## A-type La₂O₃, Ge substitutional on La next to a F substitutional on O (Ge_La–F_O), charge +1, spin 1/2, on the O site with 6 La at a mean 2.73 Å, about Cs symmetry, nucleus: O with 1 Ge at 1.93 Å and 3 La at 2.50 to 2.58 Å, 1.93 Å from the atom with the most spin
DD-PBE0 on HSE06 geometries results
remark: this charge is never the stable one
isotropic ¹⁷O hyperfine constant A_iso: -102 MHz
¹⁷O anisotropic hfi parameter (A∥ − a)/2: -20.2 MHz
eQV_zz/h at the ¹⁷O nucleus: -4.58 MHz
Voronoi spin population of the atom: 0.139 electrons

## β-Si₃N₄(0001) with 6.0 NH₂/nm² and 6.0 NH/nm², band of the scissor of NH2 bonded to Si (mixed with the scissor of NH2 bonded to Hf and Si; one mode per cell) at the reacting site after the step N-H* + N-HfCl3* → (N)2HfCl2* + HCl (earlier: HfCl4 binds at N-H and loses Cl as HCl), in-plane cell area of 1.5 nm²
DFT (PBEsol) results
remark: not checked against measurements; another conformer than in r2SCAN+rVV10; the product may have lower forms
out-of-plane IR intensity per cell: 27 km/mol

## fluorinated bixbyite Y2O3(111), with 3.1 F per nm², ligand transfer F* + SiHCl(CH3)2 → Cl* + SiHF(CH3)2, which hands Cl to a top Y atom (originally bonded to 3 O and 3 F), 1.94 nm² cell
RPBE//r²SCAN+rVV10 results
remark: r2SCAN+rVV10 missed its lab check on barriers; the reagent may bind far more strongly at the surface's O
activation energy from the adsorbed state: 1.21 eV
overall barrier height with desorption, max(E_j − E_i) for state j after state i: 1.38 eV

## AlN, Mg substitutional on Al next to a Ge substitutional on Al (Mg_Al–Ge_Al), lowest-energy structure taken separately for each charge
DD-r²SCAN results
remark: the pair may not be bound; not checked against measurements
(0/2−) defect level above the top of the valence band: 5.81 eV
pressure coefficient of the (0/-2) charge transition level with respect to the valence band edge: 30 meV/GPa
d(E_C − E_T)/dp, 0/-2 level: 14 meV/GPa

## the gas-phase abstraction SiCl(CH3)3 + OH → SiCl(CH2)(CH3)2 + H2O
ωB97X-D3(BJ) results
length of the reacting C–H bond in the first reactant: 1.10 Å
first-reactant Mayer bond order for the C–H bond that undergoes reaction: 0.93
Hirshfeld (stockholder) charge on the carbon atom at the site of reaction in the first reactant: -0.24 e

## reaction IrCp(CO)2* → Ir(cyclo[CCHCHCHCH])(CO)2* + H* on Ir(111) precovered with 5.6 CO per nm², in-plane cell area 1.61 nm²
harmonic transition-state theory on r²SCAN+rVV10//rev-vdW-DF2 results
remark: the same calculation in rev-vdW-DF2 missed its lab check on clean surfaces' barriers; an adsorbate's ring lies on the surface, and has nearly left its metal; may be too fast, as any rise to the separated fragments isn't counted
log10(k_1/s⁻¹), forward step, T = 200 °C: 8.5
log10(k_1/s⁻¹), forward step, T = 300 °C: 9.4
log10(k_1/s⁻¹), forward step, T = 400 °C: 10.1

## cubic GaAl₃P₄ (P4̄3m, No. 215), Cr substitutional on Ga (Cr_Ga), atomically ordered alloy
HSE06 hybrid DFT results
remark: this method missed its lab check
maximum stable charge state, q_max: 1 e

## cubic RuAl (Pm3̄m, No. 221), nickel atoms randomly occupying ruthenium lattice sites, c = 11.8/100 per lattice site, or 24% relative to Ru sites only
DFT (PBEsol) results
minimum Ni–Ni nearest-neighbor distance: 2.89 Å
minimum Ni–Ru nearest-neighbor distance: 2.87 Å
minimum Ni–Al nearest-neighbor distance: 2.51 Å
minimum Ru–Ru nearest-neighbor distance: 2.93 Å
minimum Ru–Al nearest-neighbor distance: 2.47 Å
minimum Al–Al nearest-neighbor distance: 2.91 Å

## GaAs, Sn substitutional on Ga next to an O substitutional on As (Sn_Ga–O_As), charge state 0
r2SCAN meta-GGA results
remark: such values missed their lab check, which had only other elements; one k-point can split like atoms by about 0.3 eV
average change in gallium 2p binding energy from its perfect-crystal value for 3 atoms 2.5 Å from the defect center (initial-state approximation): 0.51 eV
average change in gallium 2p binding energy from its perfect-crystal value for 3 atoms 5.7 Å from the defect center (initial-state approximation): -0.10 eV

## clean Mo(110), C atom (bonded to 2 H and O, and to 2 Mo of the surface) of intact adsorbed HCHO, surface coverage 0.89 nm⁻²
RPBE ΔSCF on r²SCAN+rVV10 geometries results
remark: not checked against measurements
ΔBE(C 1s) vs. C bonded to 2 H and O in HCHO(g) (adsorbate-free surface work function added): -4.74 eV

## clean α-Al₂O₃(0001), N atom (bonded to 2 C and Ta, and to Al of the surface; N-C 1.49 Å, N-Ta 2.22 Å, N-surface Al 1.99 Å) of intact adsorbed Ta(NMe2)5, surface coverage 0.73 nm⁻²
r²SCAN+rVV10 results
remark: partly dissociated, with a bond stretched by over 18%; at best metastable, as a reacted form is lower
height h above the top non-H atom of the adsorbate-free slab: 2.4 Å

## cubic InAl₃P₄ (P4̄3m, No. 215), Gd substitutional on In (Gd_In), ordered alloy, elemental reference states for all atomic chemical potentials
HSE06 hybrid DFT results
remark: the guest's 4f shell is frozen; not checked against measurements
formation energy with the Fermi level at midgap: -0.77 eV
most stable charge state with the Fermi level at midgap: 0.00 e
ΔE_f(q = 0) with the Fermi energy at the VBM: -0.77 eV

## [Y(C₃H₃O₄)(H₂O)₇]2+ in water, square antiprismatic, singlet, ligand bound by 1 carboxyl O, protonated at carboxyl O; ligand, in any protonation state: malonate
B3LYP-D4/C-PCM with no outer waters results
r(Y–O_carboxyl): 2.306 Å
minimum Y–O(H2O) bond distance: 2.386 Å
maximum Y–O distance to coordinated water: 2.426 Å

## shorted MFM stack of TiN(110)/o-Hf₀.₅Zr₀.₅O₂(001) (Pca21)/TiN(110), thickness: 8 cation planes, alloy: ordered, electrodes: TiN (B1) strained to the film, model: abrupt single-domain, P reference: cubic fluorite
RPBE on r²SCAN+rVV10 geometries results
remark: not checked against measurements
out-of-plane electric field in the film (negative when opposite to the polarization): -7.4 MV/cm

## the gas-phase protolysis InF3 + CH3C(O)OH → In(CH3C(O)O)F2 + HF
PW6B95-D3(BJ)//ωB97X-D3(BJ) results
remark: the same calculation in ωB97M-V missed its lab check on activation energies; the saddle lies below the separated products
298 K activation enthalpy for the singlet channel measured from the separated-reactant asymptote: -93.2 kJ mol⁻¹

## Ta in place of one N atom 2.4 Å below the N-terminated ε-TaN(10-11) surface, Ta relaxes off the site
rev-vdW-DF2 results
remark: metastable, as a structure with a displaced host atom lies over 1 eV lower
height of Ta relative to the top atomic plane of the clean surface: -1.11 Å
Ta displacement from the ideal lattice site: 1.35 Å
nearest-neighbor Ta–N distance: 2.14 Å
distance from the Ta atom to its nearest Ta neighbor: 2.43 Å
partial charge on Ta from Bader analysis: 0.65 e
max. host atom displacement: 1.18 Å

## pre-reactive complex of HN(CH₃)₂ and Cu(acac)2 on the gas-phase protolysis path eliminating acacH to give Cu(N(CH₃)₂)(acac), doublet; Hacac: acetylacetone (enol), acac: acetylacetonate
ωB97X-D3(BJ) results
H-O internuclear distance for the bond formed in going from reactants to products: 2.86 Å
Mayer bond order for the hydrogen–oxygen bond established in the course of the reaction: 0.00

## F adatom on freestanding 1L-MoS₂ (2H, biaxial strain ε = +4%)
dielectric-dependent range-separated hybrid r²SCAN results
remark: depends on the cell's size; such values missed their lab check
(0/−) defect level above the top of the valence band: 1.27 eV
(0/−) defect level below the bottom of the conduction band: 0.49 eV
charge-state transition energy E(0/-1) on the absolute vacuum scale: -5.09 eV

## adsorbed Ti monomer at a type-B step (triangular microfacet) on Os(0001)
transition-state theory on r²SCAN+rVV10 results
remark: this method missed its lab check on barriers
hop frequency per pathway along the bottom of the step at 25 °C: 1.1e+06 s⁻¹
hop frequency per pathway along the bottom of the step at 100 °C: 2.2e+07 s⁻¹
hop frequency per pathway along the bottom of the step at 250 °C: 6.2e+08 s⁻¹
hop frequency per pathway along the bottom of the step at 400 °C: 4e+09 s⁻¹

## hexagonal Ti₃SiC₂ (P6₃/mmc, No. 194), vacancy-assisted Mn migration, substitutional on the Si site, paired with V_Si
PBEsol on r²SCAN geometries results
remark: not checked against measurements
solute–vacancy binding energy (positive = attractive): 0.01 eV

## amorphous In-Ga-Zn oxide (In:Ga:Zn = 1:4:1), O atom (bonded to 1 In and 2 Ga; 2.85 Å from the defect) at interstitial H (charge -1; as a hydroxyl; nearest metals Ga at 2.4 Å, Zn at 2.5 Å, Ga at 2.8 Å, In at 2.8 Å and Zn at 3.0 Å)
r2SCAN meta-GGA results
remark: not checked against measurements; a learned potential made the glass; metals trap two of the electrons, and in HSE06 such forms are almost never as stable as charge +1; without the cell's charged background, about 0.2 eV higher per unit of positive charge; with the core hole its sign may differ
O 1s binding energy shift in the initial-state approximation, relative to the O mean in the pristine film: -0.38 eV
initial-state chemical shift of the O 1s XPS binding energy from the same atom's defect-free value: 0.05 eV

## cleavage of the Si–Si bond in the Si cluster model SiH₂(SiH₃)-SiH₃ by aqueous F⁻, no added explicit waters, c(etchant) = 1 mol dm⁻³, via an associative pathway
ωB97M-V/SMD//B3LYP-D4 results
remark: this method missed its lab check; rough, as its top isn't a saddle; with so few waters the barrier may be far off
Gibbs free energy of activation ΔG‡ at 25 °C for the greatest climb from the reactants or any previously reached minimum: 51.1 kJ mol⁻¹
log₁₀(k_TST/s⁻¹) per bond (25 °C, [etchant] = 1 M): 3.8
Eyring log(k_2/M⁻¹ s⁻¹) per bond at 25 °C and infinite dilution: 8.5

## monoclinic (P21/c) Hf0.5Zr0.5O2 with Y on 3.12% of the cation sites and P on 3.12% of the cation sites, stress-free, one quasi-random Hf15Zr15YPO64 cell
HSE06 hybrid DFT results
mean static k value at fixed strain: 18.5
smallest principal static relative permittivity, strain-clamped: 15.8
intermediate principal low-frequency dielectric constant at constant strain, ionic plus electronic: 19.1
largest principal static ε_r at constant strain: 20.5

## β-Ga2O3 (C2/m), Li on Ga's site next to a vacancy of O, charge -1, spin 1/2, on the O site with 3 Ga at a mean 1.91 Å and the Ga site with 6 O at a mean 2.00 Å, about C1 symmetry, nucleus: O with 3 Ga at 1.83 to 1.95 Å, 3.26 Å from the atom with the most spin
r²SCAN on HSE06 geometries results
remark: this charge is never the stable one; in a test radical the isotropic part was over 25% off the all-electron value
isotropic ¹⁷O hyperfine constant A_iso: -13.4 MHz
¹⁷O anisotropic hfi parameter (A∥ − a)/2: -2.68 MHz

## (303̄1)[12̄10] symmetric tilt boundary in hexagonal close-packed Ru, 60-site bicrystal supercell, smallest width 2.7 Å, 12 Å between boundaries, stretched along the boundary normal at 0 K with lateral dimensions fixed, 450 eV energy cutoff
DFT (PBEsol) results
remark: not checked against measurements; a lower structure of the boundary may exist; the cell's two boundaries interact; usually a few % past an instability
peak normal stress σ_max in an ab initio tensile test: 32.9 GPa

## ligand-exchange pathway from HfH₃F + AlH₃ to HfH₄ + AlH₂F in the gas phase
ωB97M-V//ωB97X-D3(BJ) results
remark: not checked against measurements
ΔH_rxn at 298 K: 65.0 kJ mol⁻¹
Δ_rG(100 °C, 1 bar): 65.3 kJ mol⁻¹
Δ_rG(200 °C, 1 bar): 65.4 kJ mol⁻¹
Δ_rG(300 °C, 1 bar): 65.5 kJ mol⁻¹
Δ_rG(400 °C, 1 bar): 65.6 kJ mol⁻¹

## the reaction CH2C(CH2)NCHC* → CH2C(CH2)N* + CHC* on Si-terminated NiSi2(111) precovered with 15.6 Si per nm², 1.15 nm² cell
r²SCAN+rVV10//rev-vdW-DF2 results
remark: the same calculation in rev-vdW-DF2 missed its lab check on clean surfaces' barriers; the surface itself rearranges; the barrier may be too high, as the path starts above the reactants' lowest state
energy barrier for the surface reaction from the adsorbed initial state: 1.49 eV

## Rh(100) slab, initially bare, with F surface coverage of 10.5 atoms per square nanometre, reaction 1/2 F2(g) → F(surface), surface area of 1.15 nm² per cell
rev-vdW-DF2//r²SCAN+rVV10 results
remark: r2SCAN+rVV10 missed its lab check
ΔE_r averaged over coverage from 0 to this value: -2.64 eV
average reaction energy from 7.0 per nm² to this coverage: -2.32 eV

## slab model of the orthorhombic Pca21 HfO₂ (111) surface (free-standing, 6 cation layers), polar axis c, with 1 × (OH⁻ added on the positive face and H⁺ added on the negative face), doped with 1 La for Hf and 1 interstitial H per 45 Å² cell, dopants in the outermost cation layer at the polarization's positive face
one-shot HSE06 on r²SCAN+rVV10 orbitals and geometries results
remark: the same calculation in r2SCAN+rVV10 missed its lab check; includes a lasting rearrangement of the host
energy of segregation from the slab's innermost layers (negative when energetically favourable): -2.890 eV per La

## third reaction intermediate for H₃PO₄-induced rupture of the Al-As bond in an Al(OH)₂(H₂O)-AsH₂ cluster representing AlAs, in aqueous solution, 3 further explicit waters, etchant at 1 mol/L, a path on which the metal first binds the new group; at this point: with the bond whole and a new group other than water on the metal
B3LYP-D4/C-PCM results
Al–As(leaving group) distance: 2.789 Å

## hydroxylated (101) face of α-cristobalite SiO₂ with 4.9 OH nm⁻² present as single silanols, gain peak (mostly the symmetric C-H stretch of CH3 bonded to N) in the infrared difference spectrum (after less before, reacting groups only, field normal to the surface, 20 cm-1 line width) of the step Zr-O-H* + Hf(NMe2)4 → Zr-O-Hf(NMe2)3* + HNMe2 (earlier: ZrCl4 binds at O-H and loses Cl as HCl, then H2O replaces the grafted group's Cl with OH, releasing HCl (three times)), in-plane cell area of 1.6 nm²
r²SCAN+rVV10 results
remark: such values missed their lab check in r2SCAN+rVV10; the product may have lower forms
harmonic vibrational frequency: 2936 cm-1

## outward diffusion of F at the Cu(100) surface, the most weakly bound atom of an adsorbed layer of 5.1 F atoms/nm² (3 per cell), with the others left on the surface, from its most stable site 2.15 to 4.3 Å deep to that on the surface
rev-vdW-DF2 results
remark: not checked against measurements; metastable, as a structure with another adatom moved lies lower; a lower route may have been missed; a lower minimum on the inner side makes the barrier from there higher; the saddle leads to a state with another adatom moved
overall energy barrier without zero-point correction: 0.23 eV
ΔZPE‡: -0.01 eV
rate prefactor ν at 300 °C: 4.2e+12 s⁻¹